Calculated properties

In2AlGaSb4 (I-42m) by LDA → ΔE_mix vs. P-4m2 InAlSb2 and P-4m2 InGaSb2 1.319 meV atom⁻¹